Calculated properties

Crystal  Space group  Case  Functional  Result
V4MoPt5  P4/mmm  (110) surface, 5.7 Å film  r²SCAN  ⟨d$_{NN}$⟩ 2.634 Å; slab thickness between the outermost nuclei 3.714 Å; smallest interatomic separation 2.609 Å
SnBr2  P63/m  (0001) surface, 8.8 Å film  r²SCAN  ⟨d$_{NN}$⟩ 2.682 Å; slab thickness between the outermost nuclei 7.426 Å; smallest interatomic separation 2.572 Å
RbTlI$_2$  R-3m, #166  (10-10) slab, 4.3 Å film  r²SCAN  ⟨d$_{NN}$⟩ 3.349 Å; slab thickness between the outermost nuclei 4.399 Å; smallest interatomic separation 3.111 Å
ordered CdS$_{0.2}$Te$_{0.8}$  I-4m2, #119  (100) slab, 9.0 Å film  HSE  ⟨d$_{NN}$⟩ 2.706 Å; slab thickness between the outermost nuclei 8.021 Å; smallest interatomic separation 2.494 Å
YPdAs  P63mc  (11-20) surface, 6.4 Å film  r²SCAN  ⟨d$_{NN}$⟩ 2.628 Å; slab thickness between the outermost nuclei 4.766 Å; smallest interatomic separation 2.479 Å
Mo$_3$MnAl$_2$C$_2$  P3m1, #156  (11-20) slab, 7.4 Å film  GGA-PBEsol  ⟨d$_{NN}$⟩ 2.159 Å; slab thickness between the outermost nuclei 6.213 Å; smallest interatomic separation 1.890 Å
ScSbSe$_3$  P2$_1$/m, #11  2D slab, 2 layers  HSE06+D3  ⟨d$_{NN}$⟩ 2.667 Å; thickness between the outermost atoms 16.44 Å; average spacing between adjacent layers 9.839 Å
VPtS$_2$Se$_2$  C2/m, #12  2D slab, 1 layer  r2SCAN+D3(BJ)  ⟨d$_{NN}$⟩ 2.399 Å; thickness between the outermost atoms 3.000 Å; unit cell dimension a 3.441 Å; lattice constant b 12.12 Å
Sr$_2$BeP$_2$  Cmc2$_1$, #36  (100) slab, 7.9 Å film  r²SCAN  ⟨d$_{NN}$⟩ 2.384 Å; slab thickness between the outermost nuclei 6.502 Å; smallest interatomic separation 1.912 Å
ordered Zr$_{0.75}$Ti$_{0.25}$S$_2$  R-3m, #166  2D slab, 3 layers  HSE06+D3  ⟨d$_{NN}$⟩ 2.484 Å; thickness between the outermost atoms 15.23 Å; average spacing between adjacent layers 6.153 Å
Zr6CO2  P-31m  (10-10) surface, 9.7 Å film  r²SCAN  ⟨d$_{NN}$⟩ 2.222 Å; slab thickness between the outermost nuclei 7.964 Å; smallest interatomic separation 2.136 Å
MgAgCu$_2$  I4/mmm, #139  (100) slab, 9.6 Å film  r²SCAN  ⟨d$_{NN}$⟩ 2.637 Å; slab thickness between the outermost nuclei 8.029 Å; smallest interatomic separation 2.566 Å